First-principles data

transition-state theory on optB88-vdW//r2SCAN+rVV10 gives the reaction AlMe2(OiPr) → AlC4H10O* + CH3* (AlMe2(OiPr) = isopropoxodimethylaluminium) at a full inhibitor layer of butanethiol (bound by BuSH → C4H9S* + ½ H2; 6.1 per nm²) on bare W(110) (1.48 nm² cell, gas at 10 Pa) (remark: not checked against measurements; from a constrained structure, not a true saddle; the inhibitors move aside, over an unknown barrier; the top may be a constrained point on the way into the layer; with estimated vibrations) an activation energy for reaction out of the adsorbed state from the Arrhenius equation at 250 °C of 3.82 eV, a decadic logarithm of the rate coefficient in s⁻¹ for reaction out of the adsorbed state at 250 °C of -26.0 and a log10 of the fraction of impinging molecules that react at 250 °C of -39.8.
transition-state theory on rev-vdW-DF2//r2SCAN+rVV10 gives the reaction [C2H3O2]* + Ru(chd)(CO)3 → [C2H3O2]Ru(chd)(CO)2* + CO (Ru(chd)(CO)3 = tricarbonyl(1,3-cyclohexadiene)ruthenium) at a full inhibitor layer of acetic acid (bound by AcOH → C2H3O2* + ½ H2; 6.7 per nm²) on bare Cu(111) (1.48 nm² cell, gas at 10 Pa) (remark: not checked against measurements; an unconfirmed saddle; with estimated vibrations) an activation energy for reaction out of the adsorbed state from the Arrhenius equation at 250 °C of 2.06 eV, a decadic logarithm of the rate coefficient in s⁻¹ for reaction out of the adsorbed state at 250 °C of -5.8, a log10 of the back-reaction rate constant in s⁻¹ at 250 °C of 6.8 and a log10 of the fraction of impinging molecules that react at 250 °C of -21.8.
transition-state theory on rev-vdW-DF2//r2SCAN+rVV10 predicts that the reaction HfCl4 → HfCl3* + Cl* at a full inhibitor layer of aniline (bound by aniline → C6H6N* + ½ H2; 3.9 per nm²), less one molecule per cell, on bare cubic TaN(100), distorted (1.54 nm² cell, gas at 10 Pa) (remark: not checked against measurements; its electronic state is in doubt; the ideal slab's distortion is peculiar to this cell; with estimated vibrations) has an activation energy for reaction out of the adsorbed state from the Arrhenius equation at 250 °C of 0.90 eV, a decadic logarithm of the rate coefficient in s⁻¹ for reaction out of the adsorbed state at 250 °C of 4.5, a log10 of the back-reaction rate constant in s⁻¹ at 250 °C of 4.1 and a base-10 logarithm of the per-site forward rate in s⁻¹ at 250 °C, assuming no reverse reaction of 3.9.
transition-state theory on optB88-vdW//r2SCAN+rVV10 predicts that the reaction Ru(tmm)(CO)3 → Ru(tmm)(CO)2* + CO (Ru(tmm)(CO)3 = tricarbonyl(trimethylenemethane)ruthenium) at a full inhibitor layer of (dimethylamino)trimethylsilane (bound by SiMe3(NMe2) → SiMe3(NMe2)*; 0.9 per nm²) on amorphous Al2O3 with 7.2 F per nm² (1.11 nm² cell, gas at 10 Pa) (remark: not checked against measurements; one patch of a glass that a learned potential made; the slab has a lower form; with estimated vibrations) has an activation energy for reaction out of the adsorbed state from the Arrhenius equation at 250 °C of 1.73 eV, a decadic logarithm of the rate coefficient in s⁻¹ for reaction out of the adsorbed state at 250 °C of -2.8, a log10 of the back-reaction rate constant in s⁻¹ at 250 °C of 12.9 and a log10 of the fraction of impinging molecules that react at 250 °C of -11.0.
transition-state theory on rev-vdW-DF2//r2SCAN+rVV10 predicts that the reaction O-H* + HfCl4 → O-HfCl3* + HCl at a full inhibitor layer of (dimethylamino)dimethyl(3,3,3-trifluoropropyl)silane (bound by SiMe2(C2H4CF3)(NMe2) + H* → SiC5H10F3* + C2H7N; 2.1 per nm²) on non-crystalline SiO2 with 4.1 surface OH groups per square nanometer (1.45 nm² surface unit cell, gas-phase pressure of 10 Pa) (remark: not checked against measurements; one patch of a glass that a learned potential made; the slab has a lower form; with estimated vibrations) has an activation energy for reaction out of the adsorbed state from the Arrhenius equation at 250 °C of 0.82 eV, a decadic logarithm of the rate coefficient in s⁻¹ for reaction out of the adsorbed state at 250 °C of 5.2, a log10 of the back-reaction rate constant in s⁻¹ at 250 °C of 11.1 and a log10 of the fraction of impinging molecules that react at 250 °C of -8.2.
transition-state theory on HSE06-D3(BJ)//r2SCAN+rVV10 predicts that the reaction C2H5O* + H2O → EtOH + OH* at a full inhibitor layer of ethanol (bound by EtOH + OH* → C2H5O* + H2O; 3.4 per nm²) on OH-terminated a-WO3 (4.1 OH/nm²) as a model for tungsten native oxide (1.46 nm² surface unit cell, gas-phase pressure of 10 Pa) (remark: r2SCAN+rVV10 missed its lab check on layers' densities and losses; a lower path may exist; one patch of a glass that a learned potential made) has an activation energy for reaction out of the adsorbed state from the Arrhenius equation at 250 °C of 1.66 eV, a decadic logarithm of the rate coefficient in s⁻¹ for reaction out of the adsorbed state at 250 °C of -0.8, a log10 of the back-reaction rate constant in s⁻¹ at 250 °C of 10.1 and a log10 of the fraction of impinging molecules that react at 250 °C of -13.7.
transition-state theory on r2SCAN+rVV10 predicts that the reaction Ge-H* + MoF6 → Ge-F* + MoHF5 on Ge(100)-(2×1):H with one H per dimer atom (1.28 nm² surface unit cell, gas-phase pressure of 10 Pa) (remark: this method missed its lab check on sticking probabilities; a higher saddle may lie on the way; an electron probably moves on adsorption; the path was followed in a higher electronic state) has an activation energy for reaction out of the adsorbed state from the Arrhenius equation at 250 °C of 1.00 eV, a log10 of the prefactor of the reaction from the adsorbed state in s⁻¹ at 250 °C of 11.0 and a decadic logarithm of the rate coefficient in s⁻¹ for reaction out of the adsorbed state at 250 °C of 1.4.
transition-state theory on r2SCAN+rVV10 predicts that the reaction [C2H3O2]* + Mo(CO)6 → [C2H3O2]Mo(CO)5* + CO at a full inhibitor layer of acetic acid (bound by AcOH → C2H3O2* + ½ H2; 5.6 per nm²) on clean (100) surface of TiN (1.78 nm² surface unit cell, gas-phase pressure of 10 Pa) (remark: not checked against measurements; other bonds change too; with estimated vibrations) has an activation energy for reaction out of the adsorbed state from the Arrhenius equation at 250 °C of 2.25 eV, a log10 of the prefactor of the reaction from the adsorbed state in s⁻¹ at 250 °C of 10.6, a decadic logarithm of the rate coefficient in s⁻¹ for reaction out of the adsorbed state at 250 °C of -11.0, a log10 of the back-reaction rate constant in s⁻¹ at 250 °C of 5.8 and a log10 of the fraction of impinging molecules that react at 250 °C of -23.7.
transition-state theory on rev-vdW-DF2//r2SCAN+rVV10 gives the reaction Ru(EtCp)2 → C14H17Ru* + H* (by C-H scission; Ru(EtCp)2 = bis(ethylcyclopentadienyl)ruthenium) at a full inhibitor layer of butanethiol (bound by BuSH + OH* → C4H9S* + H2O; 3.8 per nm²), less one molecule per cell, on model ruthenium native oxide, disordered RuO2 on Ru(0001), OH density 3.8 per nm² (1.57 nm² surface unit cell, gas-phase pressure of 10 Pa) (remark: not checked against measurements; an unconfirmed saddle; its electronic state is in doubt; one patch of a glass that a learned potential made; the reference layer relaxed to a lower form; with estimated vibrations) an activation energy for reaction out of the adsorbed state from the Arrhenius equation at 250 °C of 2.09 eV, a decadic logarithm of the rate coefficient in s⁻¹ for reaction out of the adsorbed state at 250 °C of -6.5 and a base-10 logarithm of the per-site forward rate in s⁻¹ at 250 °C, assuming no reverse reaction of -13.9.
transition-state theory on rev-vdW-DF2//r2SCAN+rVV10 gives the reaction O-[C3H9Si]* + MoCl5 → O-MoCl4* + [C3H9Si]Cl at a full inhibitor layer of (dimethylamino)trimethylsilane (bound by SiMe3(NMe2) + H* → SiC3H9* + C2H7N; 2.8 per nm²) on hydroxyl-covered wurtzite ZnO(0001) (bridging OH coverage 5.6 nm⁻²) (1.44 nm² surface unit cell, gas-phase pressure of 10 Pa) (remark: not checked against measurements; a surface atom is drawn up, over an unknown barrier; from a constrained structure, not a true saddle; may be too low, as electrons probably enter the slab's coarsely sampled conduction band; other bonds change too; the polar slab has an unscreened field; the top may be a constrained point on the way into the layer; with estimated vibrations) an activation energy for reaction out of the adsorbed state from the Arrhenius equation at 400 °C of 1.73 eV, a decadic logarithm of the rate coefficient in s⁻¹ for reaction out of the adsorbed state at 400 °C of -1.6, a log10 of the back-reaction rate constant in s⁻¹ at 400 °C of -11.0 and a log10 of the fraction of impinging molecules that react at 400 °C of -15.9.
transition-state theory on optB88-vdW//r2SCAN+rVV10 predicts that the reaction RuCp2 → Ru(C5H5)* + C5H5* (RuCp2 = bis(cyclopentadienyl)ruthenium) on clean a-HfO2 surface (1.19 nm² surface unit cell, gas-phase pressure of 10 Pa) (remark: r2SCAN+rVV10 missed its lab check on sticking probabilities; an approximate top, which may be no true saddle; one patch of a glass that a learned potential made) has an activation energy for reaction out of the adsorbed state from the Arrhenius equation at 250 °C of 1.64 eV, a decadic logarithm of the rate coefficient in s⁻¹ for reaction out of the adsorbed state at 250 °C of -2.8, a log10 of the back-reaction rate constant in s⁻¹ at 250 °C of 1.3 and a base-10 logarithm of the per-site forward rate in s⁻¹ at 250 °C, assuming no reverse reaction of -5.5.
transition-state theory on r2SCAN+rVV10 gives the reaction Ru(tmm)(CO)3 → C7H5O3Ru* + H* (by C-H scission; Ru(tmm)(CO)3 = tricarbonyl(trimethylenemethane)ruthenium) on bare WC(0001), W-terminated (0.88 nm² surface unit cell, gas-phase pressure of 10 Pa) (remark: this method missed its lab check on sticking probabilities; the adsorbed molecule has a nearly broken bond; with estimated vibrations) an activation energy for reaction out of the adsorbed state from the Arrhenius equation at 250 °C of 0.54 eV, a log10 of the prefactor of the reaction from the adsorbed state in s⁻¹ at 250 °C of 13.7 and a decadic logarithm of the rate coefficient in s⁻¹ for reaction out of the adsorbed state at 250 °C of 8.5.
transition-state theory on optB88-vdW//r2SCAN+rVV10 gives the reaction Si-H* + MoO2Cl2 → Si-(MoO2Cl2·H)* on Si(100)-(2×1), with one H on each dimer atom (1.18 nm² cell, gas at 10 Pa) (remark: r2SCAN+rVV10 missed its lab check on sticking probabilities; a lower, reacted state exists; with estimated vibrations) an activation energy for reaction out of the adsorbed state from the Arrhenius equation at 250 °C of 0.67 eV, a decadic logarithm of the rate coefficient in s⁻¹ for reaction out of the adsorbed state at 250 °C of 5.5, a log10 of the back-reaction rate constant in s⁻¹ at 250 °C of 5.0 and a base-10 logarithm of the per-site forward rate in s⁻¹ at 250 °C, assuming no reverse reaction of -2.8.
transition-state theory on r2SCAN+rVV10 predicts that the reaction Ru(EtCp)2 → C14H17Ru* + H* (by C-H scission; Ru(EtCp)2 = bis(ethylcyclopentadienyl)ruthenium) on clean (10-10) facet of Ru (0.92 nm² surface unit cell, gas-phase pressure of 10 Pa) (remark: this method missed its lab check on sticking probabilities; crowded by its periodic images; its electronic state is in doubt; r2SCAN+rVV10's magnetism here may be an artefact; the adsorbed molecule has a nearly broken bond) has an activation energy for reaction out of the adsorbed state from the Arrhenius equation at 250 °C of 0.24 eV, a log10 of the prefactor of the reaction from the adsorbed state in s⁻¹ at 250 °C of 13.2 and a decadic logarithm of the rate coefficient in s⁻¹ for reaction out of the adsorbed state at 250 °C of 10.9.
transition-state theory on rev-vdW-DF2//r2SCAN+rVV10 predicts that the reaction Cl* + Si3H8 → H* + SiH(SiH3)2Cl on dimerized (100) face of Si0.5Ge0.5 (2×1 reconstruction, every dimer atom singly Cl-terminated) (1.22 nm² surface unit cell, gas-phase pressure of 10 Pa) (remark: this method missed its lab check on sticking probabilities; one random arrangement of the alloy) has an activation energy for reaction out of the adsorbed state from the Arrhenius equation at 250 °C of 1.33 eV, a decadic logarithm of the rate coefficient in s⁻¹ for reaction out of the adsorbed state at 250 °C of -2.0, a log10 of the back-reaction rate constant in s⁻¹ at 250 °C of -3.4 and a log10 of the fraction of impinging molecules that react at 250 °C of -16.1.
transition-state theory on rev-vdW-DF2//r2SCAN+rVV10 gives the reaction O-H* + TiCl4 → O-TiCl3* + HCl at a full inhibitor layer of acetylacetone (enol) (bound by Hacac + OH* → C5H7O2* + H2O; 2.0 per nm²), less one molecule per cell, on amorphous TiO2 with 4.1 OH per nm² (1.46 nm² cell, gas at 10 Pa) (remark: not checked against measurements; one patch of a glass that a learned potential made; with estimated vibrations) an activation energy for reaction out of the adsorbed state from the Arrhenius equation at 250 °C of 0.45 eV, a decadic logarithm of the rate coefficient in s⁻¹ for reaction out of the adsorbed state at 250 °C of 8.7, a log10 of the back-reaction rate constant in s⁻¹ at 250 °C of 8.9, an activation energy from the local Arrhenius slope for gaseous product desorption at 250 °C of 0.26 eV, a log10 of the desorption rate constant of the gaseous product in s⁻¹ at 250 °C of 12.7 and a log10 of the fraction of impinging molecules that react at 250 °C of -2.1.
transition-state theory on optB88-vdW//r2SCAN+rVV10 predicts that the reaction SiMe3(NMe2) → C5H14NSi* + H* (by C-H scission; SiMe3(NMe2) = (dimethylamino)trimethylsilane) on bare Ta(110) (1.23 nm² cell, gas at 10 Pa) (remark: r2SCAN+rVV10 missed its lab check on sticking probabilities) has an activation energy for reaction out of the adsorbed state from the Arrhenius equation at 250 °C of 0.41 eV, a decadic logarithm of the rate coefficient in s⁻¹ for reaction out of the adsorbed state at 250 °C of 7.5, a log10 of the back-reaction rate constant in s⁻¹ at 250 °C of -4.5 and a log10 of the fraction of impinging molecules that react at 250 °C of -1.5.
transition-state theory on r2SCAN+rVV10 predicts that the reaction C2H5O* + H2 → EtOH + H* at a full inhibitor layer of ethanol (bound by EtOH + OH* → C2H5O* + H2O; 5.7 per nm²) on w-CoO(0001) with a bridging OH density of 5.7 × 10¹⁴ cm⁻² (Co native oxide model) (1.40 nm² surface unit cell, gas-phase pressure of 10 Pa) (remark: this method missed its lab check on layers' densities and losses; includes a rearrangement of the surface; the reference surface relaxed to a lower form) has an activation energy for reaction out of the adsorbed state from the Arrhenius equation at 250 °C of 0.55 eV, a log10 of the prefactor of the reaction from the adsorbed state in s⁻¹ at 250 °C of 11.3 and a decadic logarithm of the rate coefficient in s⁻¹ for reaction out of the adsorbed state at 250 °C of 6.1.
transition-state theory on optB88-vdW//r2SCAN+rVV10 gives the reaction [C4H9S]* + MoCl5 → Cl* + [C4H9S]MoCl4 at a full inhibitor layer of butanethiol (bound by BuSH + OH* → C4H9S* + H2O; 3.1 per nm²), less one molecule per cell, on non-crystalline Ta2O5 with 4.7 surface OH groups per square nanometer (1.27 nm² surface unit cell, gas-phase pressure of 10 Pa) (remark: not checked against measurements; one patch of a glass that a learned potential made; the slab has a lower form; with estimated vibrations) an activation energy for reaction out of the adsorbed state from the Arrhenius equation at 400 °C of 0.07 eV, a decadic logarithm of the rate coefficient in s⁻¹ for reaction out of the adsorbed state at 400 °C of 12.7, a log10 of the back-reaction rate constant in s⁻¹ at 400 °C of 12.2 and a log10 of the desorption rate constant of the gaseous product in s⁻¹ at 400 °C of 11.4.
transition-state theory on ωB97M-V//r2SCAN+rVV10 predicts that the reaction C4H7O2* + H2O → nPrCOOH + OH* at a full inhibitor layer of butanoic acid (bound by nPrCOOH + NH2* → C4H7O2* + NH3; 4.3 per nm²) on amorphous Si3N4 with 4.3 NH2 and 4.3 NH per nm² (1.16 nm² cell, gas at 10 Pa) (remark: r2SCAN+rVV10 missed its lab check on layers' densities and losses; a higher saddle may lie on the way; a lower path may exist; an unconfirmed saddle; its edge-sharing tetrahedra may be unusually reactive; one patch of a glass that a learned potential made; the slab has a lower form; with estimated vibrations) has an activation energy for reaction out of the adsorbed state from the Arrhenius equation at 250 °C of 1.05 eV, a decadic logarithm of the rate coefficient in s⁻¹ for reaction out of the adsorbed state at 250 °C of 4.5, a log10 of the back-reaction rate constant in s⁻¹ at 250 °C of 7.0 and a log10 of the fraction of impinging molecules that react at 250 °C of -6.4.
transition-state theory on optB88-vdW//r2SCAN+rVV10 predicts that the reaction Mo(PhEt)* + H2 → Mo(H2)* + PhEt (with the co-reactant's H-H bond parted) on AlN(0001), with NH2 on three in four of the top Al atoms and NH3 on the rest, carrying the product of Mo(PhEt)2 → Mo(PhEt)* + PhEt (1.00 nm² surface unit cell, gas-phase pressure of 10 Pa) (remark: not checked against measurements; a lower path may exist; from a constrained structure, not a true saddle; its electronic state is in doubt; the polar slab has an unscreened field; the precursor's own reaction is doubtful; with estimated vibrations) has an activation energy for reaction out of the adsorbed state from the Arrhenius equation at 250 °C of 1.16 eV, a decadic logarithm of the rate coefficient in s⁻¹ for reaction out of the adsorbed state at 250 °C of 0.5 and a log10 of the fraction of impinging molecules that react at 250 °C of -15.8.
transition-state theory on optB88-vdW//r2SCAN+rVV10 predicts that the reaction C2H5O* + H2O → EtOH + OH* at a full inhibitor layer of ethanol (bound by EtOH → C2H5O* + ½ H2; 5.4 per nm²) on clean (0001) facet of Co (1.47 nm² surface unit cell, gas-phase pressure of 10 Pa) (remark: r2SCAN+rVV10 missed its lab check on layers' densities and losses; includes a rearrangement of the surface; the top comes before the co-reactant splits) has an activation energy for reaction out of the adsorbed state from the Arrhenius equation at 250 °C of 0.14 eV and a decadic logarithm of the rate coefficient in s⁻¹ for reaction out of the adsorbed state at 250 °C of 11.4.
transition-state theory on r2SCAN+rVV10 gives the reaction aniline → NHPh* + H* (by N-H scission) on clean CoSi2(111) terminated by a Si-Co-Si trilayer (1.10 nm² surface unit cell, gas-phase pressure of 10 Pa) (remark: this method missed its lab check on sticking probabilities; with estimated vibrations) an activation energy for reaction out of the adsorbed state from the Arrhenius equation at 250 °C of 0.79 eV, a log10 of the prefactor of the reaction from the adsorbed state in s⁻¹ at 250 °C of 13.2, a decadic logarithm of the rate coefficient in s⁻¹ for reaction out of the adsorbed state at 250 °C of 5.6, a log10 of the back-reaction rate constant in s⁻¹ at 250 °C of 0.6 and a log10 of the fraction of impinging molecules that react at 250 °C of -0.9.
transition-state theory on optB88-vdW//r2SCAN+rVV10 predicts that the reaction Ru(EtCp)2 → C14H17Ru* + H* (by C-H scission; Ru(EtCp)2 = bis(ethylcyclopentadienyl)ruthenium) on clean (111) facet of Ir (1.02 nm² surface unit cell, gas-phase pressure of 10 Pa) (remark: r2SCAN+rVV10 missed its lab check on sticking probabilities; a higher saddle may lie on the way; crowded by its periodic images; the adsorbed molecule has a nearly broken bond; with estimated vibrations) has an activation energy for reaction out of the adsorbed state from the Arrhenius equation at 250 °C of 0.88 eV and a decadic logarithm of the rate coefficient in s⁻¹ for reaction out of the adsorbed state at 250 °C of 4.8.